DFT results

Crystal  Space group  Method  Result
AlCr2WO8  Imm2  the learned potential PET-OMATPES, at its own relaxed structure and not DFT's  volume in a learned potential, at its own relaxed structure 9.88 Å³ per atom; formation energy in a learned potential, at its own relaxed structures -2.500 eV per atom; energy above rivals in a learned potential, at its own relaxed structures 21 meV per atom
triclinic LiNiFe2O4  #2  r2SCAN+U  calculated band gap 0.79 eV
orthorhombic CrUO6  #40  r2SCAN+U  density 3.72 g/cm³; energy above competing phases 12 meV/atom
hexagonal Zr3B4S  #187  DFT-PBE  magnetic moment 0.00 μB/atom
Cs2HgFeF6  Fm-3m  r2SCAN+U  calculated band gap 0.00 eV
orthorhombic LiTi2O3  #71  DFT (r2SCAN)  largest atomic moment 0.60 μB; magnetisation 0.00 T; size of the spin polarisation at Fermi level 0.0 %; lead of parallel spins over the best other order -44.7 meV per magnetic atom
monoclinic KB2F7  #5  DFT-PBE  formation energy -2.93 eV/atom
orthorhombic Ba2CuPdO4  #38  DFT (r2SCAN)  density 6.24 g/cm³; energy above competing phases 25 meV/atom; cohesive energy 4.74 eV/atom
antifluorite Ca2Si  -  DFT (r2SCAN)  energy above competing phases -43 meV/atom
monoclinic Cu3I2Cl  #12  HSE06+D3  calculated band gap 2.90 eV
ThIrAl  P-62m  DFT (r2SCAN)  bulk modulus 138 GPa
tetragonal NaLuW2O8  #119  hybrid DFT (HSE06)  calculated band gap 5.60 eV